DFT results

When the Σ53 (720)[001] symmetric tilt grain boundary in fcc Ir is calculated with PBEsol + SOC + Landauer transport (remark: the same calculation in r2SCAN missed its lab check), the RA product is 0.831 fΩ m², the mean electron reflectance is 61.7 % and the areal Landauer conductance is 0.7424 ×10¹⁵ S/m².

We ran harmonic transition-state theory on rev-vdW-DF2 on AlH2(CH2CHCH2)(a) → AlH2(a) + CH2CHCH2(a), IrAl(110), Al/Ir termination (remark: this method missed its lab check on barriers; the barrier may be far too high, as the path may not begin at the reactant's lowest pose; an earlier saddle may be higher) and found that its common logarithm of the reaction probability per molecule striking the surface from the gas at 300 °C is 0.0.

When the surface reaction BHBr_ads → BH_ads + Br_ads on single-crystal Mo(321) is calculated with rev-vdW-DF2 (remark: this method missed its lab check), the transition-state energy relative to the adsorbed reactant is 0.10 eV.

When polar orthorhombic (Pca21) Hf0.5Zr0.5O2 ((001) film at 0% biaxial strain, one quasi-random Hf16Zr16O64 cell, uniform polarization reversal with the polar and spacer layers swapping roles) is calculated with r2SCAN (remark: the same calculation in r2SCAN+rVV10 missed its lab check; real films switch at far lower fields), the intrinsic coercive field for forward switching, from the steepest slope of the energy path is 14.1 MV/cm and the E_c (intrinsic, max. path slope, backward) is 14.0 MV/cm.

We ran a collision-limit estimate on CCSD(T)//PBE0-D3(BJ) on the gas-phase reaction GaEt3(PH3) → GaEt3 + PH3 (remark: not checked against measurements; at the collision or kT/h limit) and found that its log10 of an upper bound on the high-pressure rate constant in s⁻¹ at 200 °C is 13.0.

We ran RPBE//rev-vdW-DF2 on CH3CHCHC adsorbed on Al/Rh-terminated RhAl(110) (remark: the same calculation in rev-vdW-DF2 missed its lab check) and found that its formation energy relative to CH4(g) and H2(g) is 5.56 eV.

We ran B2GP-PLYP-D3(BJ)//ωB97X-D3(BJ) on gaseous IrF5 (name: iridium pentafluoride) (remark: not checked against measurements) and found that its vertical electron affinity (VEA) is 4.44 eV, its adiabatic electron affinity (AEA) is 4.90 eV and its first VDE of the corresponding monoanion is 5.19 eV.

We ran PBEsol on HSE06 geometries on a Mo substitutional in silicon (charge -1, spin 1/2, about D2d symmetry, nucleus: Si with 4 Si at 2.35 to 2.36 Å, 7.71 Å from the atom with the most spin, mean of 4 alike) (remark: the isotropic part lacks core polarization) and found that its isotropic hyperfine interaction with the ²⁹Si nucleus is -2.96 MHz and its axial component b of the ²⁹Si hyperfine tensor (A∥ = a + 2b) is -0.19 MHz.

We ran scalar-relativistic ωB97M-V on a neutral Se atom interacting with a neutral Pd atom in vacuum (lowest state found, referenced to the free atoms) (remark: not checked against measurements; the basis may hold a barely bound electron too tightly) and found that its interatomic potential energy U(r) at r = 0.35 Å is 6431.4 eV.

When P replacing Si at the (113) twin boundary in C54-phase TiSi2 (substituting on the most compressed Si site, one solute atom per 0.72 nm², with a the shortest axis and c the longest) is calculated with r2SCAN (remark: not checked against measurements), the impurity segregation energy with respect to a substitutional lattice site in bulk TiSi2 (negative if bound) is -0.20 eV.

When a substitutional Sr impurity at the Ga site in gallium(III) nitride (in the q = -1 charge state) is calculated with r2SCAN, the Sr self-force constant along the softest principal axis is 14.5 eV/Å², the on-site force constant of Sr along the intermediate principal axis is 15.6 eV/Å² and the maximum principal value of the onsite force-constant tensor Φ_ii of the strontium atom is 15.6 eV/Å².

When gaseous RuH⁺ (quintet, cation of: ruthenium monohydride) is calculated with r2SCAN-D4//ωB97X-D3(BJ) (remark: a ground state's spin is unsure), the triplet energy relative to the quintet (without ZPE) is 0.15 eV.

We ran harmonic transition-state theory on RPBE//rev-vdW-DF2 on the reaction Al(iPr-amd)(CH3)* → Al(iPr-amd)* + CH3* on Cu(111) (iPr-amd: N,N'-diisopropylacetamidinate) and found that its log10 of the forward rate constant in s⁻¹ at 200 °C is 7.1, its log10 of the forward rate constant in s⁻¹ at 300 °C is 8.1, its log10 of the forward rate constant in s⁻¹ at 400 °C is 8.9 and its log10 of the reverse reaction rate per site in s⁻¹ at unit coverages and 300 °C is 10.9.

We ran r2SCAN on an O atom (bonded to 4 Ga; 3.08 Å from the defect) at interstitial H (charge -1; as a hydroxyl; nearest metals Ga at 2.3 Å, Ga at 2.4 Å, In at 2.6 Å, Ga at 2.8 Å and Ga at 3.0 Å) in amorphous In-Ga-O with In:Ga = 1:5 (remark: such values missed their lab check; a learned potential made the glass; metals trap two of the electrons, and in HSE06 such forms are almost never as stable as charge +1) and found that its ¹⁷O QCC (C_Q) is -4.19 MHz and its electric field gradient asymmetry parameter is 0.36.

When the gas-phase ion-pair dissociation e⁻ + CBrI → CBr⁺ + I⁻ + e⁻ is calculated with r2SCAN-D4//ωB97X-D3(BJ) (remark: not checked against measurements), the thermodynamic threshold energy at 0 K is 8.02 eV.

When the Xe–Xe pair (neutral atoms, isolated) (spin-polarized (unrestricted), lowest state found) is calculated with scalar-relativistic r2SCAN, the excess of α over β electrons at an interatomic distance of 0.9 Å is 2, the excess of α over β electrons at an interatomic distance of 1 Å is 2, the excess of α over β electrons at an interatomic distance of 1.1 Å is 2, the excess of α over β electrons at an interatomic distance of 1.2 Å is 2, the excess of α over β electrons at an interatomic distance of 1.3 Å is 2 and the excess of α over β electrons at an interatomic distance of 1.4 Å is 2.

We ran r2SCAN on a substitutional Ge impurity at the Mg site in magnesia (charge-state-specific ground-state geometry) (remark: not checked against measurements) and found that its elastic dipole P at charge 0, with P_ij = P δ_ij (positive for expansion of the host) is 9.9 eV.

We ran PBEsol on HSE06 geometries on the B interstitial in 4H-silicon carbide in P63mc, hexagonal (4H structure, spin-1/2 center with net charge +2 and roughly trigonal (C_3v) symmetry) and found that its net unpaired spin on all boron atoms combined is 0.37 electrons, its net unpaired spin on all carbon atoms combined is 0.35 electrons and its net unpaired spin on all silicon atoms combined is 0.28 electrons.

We ran ωB97M-V//ωB97X-D3(BJ) on the gas-phase dissociative ionization e⁻ + RuI(CO) → Ru(CO)⁺ + I + 2 e⁻ (remark: not checked against measurements; a ground state's spin is unsure) and found that its thermodynamic threshold energy at 0 K is 9.78 eV.

When an O atom (neighbours Ga at 1.90 Å (which has 5 O), Zn at 2.16 Å (4 O), In at 2.16 Å (5 O), Zn at 2.17 Å (5 O); 2.49 Å from the defect) at an O vacancy (charge +2; the missing O was bonded to 3 In and 1 Ga; nearest metals In at 2.3 Å, In at 2.3 Å, Ga at 2.5 Å, In at 2.6 Å and In at 3.4 Å) in amorphous phase of In-Ga-Zn-O with 5:1:3 cation stoichiometry (1 eV line broadening, absolute energy scale set by the measured peak of ZnO) is calculated with LAK with a full core hole on r2SCAN geometries (remark: such values missed their lab check; a learned potential made the glass), the onset energy of the oxygen K-edge NEXAFS spectrum at the 0.25 Mb level is 531.53 eV, the center of gravity of the O K-edge absorption from 528 to 548 eV is 538.40 eV, the energy of the 1st of 3 peaks in the oxygen K-edge X-ray absorption spectrum is 534.1 eV, the O K-edge absorption peak energy (2nd of 3 peaks) is 537.4 eV and the energy of the 3rd of 3 absorption maxima at the oxygen K edge is 541.6 eV.

We ran r2SCAN-D4/SMD//B3LYP-D4 with no outer waters on the aqueous conversion of [Zn(CH2N5)2(H2O)4] (octahedral, singlet, ligand bound by 2 ring N) to [Zn(CH2N5)2(H2O)3] (trigonal bipyramidal, singlet, ligand bound by 2 ring N) (balanced by liquid water; ligand, in any protonation state: 5-aminotetrazolate) (remark: not checked against measurements) and found that its Gibbs energy change under standard-state conditions at 25 °C is -0.6 kJ/mol.

We ran r2SCAN on HSE06 geometries on interstitial O in hexagonal La2O3 in P-3m1 (charge -1, spin 1/2, about C2h symmetry, nucleus: La with 8 O at 2.39 to 2.83 Å, 2.69 Å from the atom with the most spin, mean of 2 alike) (remark: this charge is never the stable one; the isotropic part lacks core polarization) and found that its isotropic hyperfine constant a_iso of ¹³⁹La is -15.8 MHz and its ¹³⁹La dipolar hyperfine term A_dip (A∥ = A_iso + 2A_dip) is 2.87 MHz.

We ran binary-encounter-Bethe (BEB) theory on Hartree-Fock orbitals with an ωB97M-V threshold on gaseous CuF(NH2) (name: amidofluorocopper) (remark: not checked against measurements; Hartree-Fock's electronic state may differ from DFT's) and found that its k_ion (Maxwellian electrons, k_BT = 2 eV) is 5.4e-17 m³/s, its k_ion (Maxwellian electrons, k_BT = 3 eV) is 5.6e-16 m³/s, its k_ion (Maxwellian electrons, k_BT = 5 eV) is 4.6e-15 m³/s and its k_ion (Maxwellian electrons, k_BT = 10 eV) is 2.9e-14 m³/s.

We ran r2SCAN on r2SCAN+rVV10 geometries on a slab model of the orthorhombic Pbcn HfO2 (011) surface (free-standing, 12 cation layers) (4.9 x 5.7 x 5.2 Å reference cell for hkl, uncovered surfaces) (remark: not checked against measurements) and found that its surface energy (mean of both faces) is 1.85 J/m^2, its energy difference E − E_m (m: bulk monoclinic P21/c phase) is 456.6 meV per cation, its energy of the uncleaved crystal above the bulk monoclinic phase (space group P21/c) is 92.7 meV per cation and its absolute difference in E_vac between the top and bottom surfaces is 0.00 eV.

We ran ωB97M-V//ωB97X-D3(BJ) on the gas-phase ion-pair formation e⁻ + Hf(OMe)4(CO) → Hf(OMe)4⁻ + CO⁺ + e⁻ (remark: not checked against measurements) and found that its thermodynamic threshold energy at 0 K is 15.09 eV.

When S at the coincidence interface of Mo(001) with TiN(001) (one solute atom per 0.79 nm², matched at 8:9 surface cells, rotated by 45°, TiN strained by -0.7% and -0.7%) is calculated with r2SCAN (remark: not checked against measurements; an idealized interface, with no sites tried inside the TiN), the ΔE_seg^s, bulk Mo substitutional site → TiN fracture surface (negative if segregation is favored) is -2.53 eV.

We ran PBE0-D3(BJ)//ωB97X-D3(BJ) on gaseous Nb(SH)3 (name: tris(sulfanyl)niobium) (remark: not checked against measurements; the neutral has a lower form) and found that its ionisation energy (vertical) is 7.81 eV, its ionization energy (adiabatic) is 7.37 eV, its vertical electron affinity (VEA) is 1.30 eV and its adiabatic EA (anion rearranges during geometry optimization) is 3.02 eV.

We ran HSE06 on a Si interstitial in alpha-quartz silicon dioxide in P3221, trigonal (charge-state-specific ground-state geometry) (remark: a doubtful state; depends on the cell's size; not checked against measurements) and found that its lowest eigenvalue of the elastic dipole tensor in charge state +4, with the Fermi level at the VBM (positive for lattice expansion) is -2.4 eV, its P_2 (principal elastic dipole components ordered P_1 ≤ P_2 ≤ P_3, positive = expansive), q = +4, E_F = E_VBM is -0.2 eV and its P_max(q = +4, E_F = E_VBM), largest eigenvalue of the elastic dipole tensor (positive = expansion) is 2.9 eV.

When a neutral N atom interacting with a neutral Ta atom in vacuum (spin-polarized (unrestricted), lowest state found) is calculated with scalar-relativistic LDA (remark: unlike r2SCAN's), the excess of α over β electrons at an interatomic distance of 0.5 Å is 0.00, the excess of α over β electrons at an interatomic distance of 0.8 Å is 2 and the excess of α over β electrons at an interatomic distance of 1.2 Å is 0.00.

When the reaction AlH2(EtCp)* → AlH2* + (EtCp)* on Al/Ni-terminated NiAl(110) is calculated with harmonic transition-state theory on rev-vdW-DF2 (remark: this method missed its lab check on barriers; the saddle has no imaginary mode on a rigid slab; the barrier may be far too high, as the path may not begin at the reactant's lowest pose; DFT didn't follow the whole path; the saddle is mainly another motion than the bond's breaking), the log10 of the forward rate constant in s⁻¹ at 200 °C is 5.2, the log10 of the forward rate constant in s⁻¹ at 300 °C is 6.3, the log10 of the forward rate constant in s⁻¹ at 400 °C is 7.1, the log10 of the reverse reaction rate per site in s⁻¹ at unit coverages and 300 °C is 9.9 and the common logarithm of the reaction probability per molecule striking the surface from the gas at 300 °C is 0.0.

We ran r2SCAN+rVV10 on K adatom on free-standing single-layer 1T-PtSe2 with a V_Pt monovacancy (landing site for approach from below) and found that its Bader charge of K is 0.87 e, its m_Hirshfeld(K) is 0.01 μ_B, its net spin moment is 1 μ_B and its distance of closest approach between K and Pt atoms is 3.37 Å.

We ran optB88-vdW//rev-vdW-DF2 on Al(N(CH3)2)2(iPr-amd) adsorbed on Al/Co-terminated CoAl(110) (iPr-amd: N,N'-diisopropylacetamidinate) (remark: the same calculation in rev-vdW-DF2 missed its lab check) and found that its chemisorption or physisorption energy (negative if bound) is -2.14 eV and its formation energy w.r.t. Al(s) + CH4(g) + NH3(g) + H2(g) is 6.19 eV.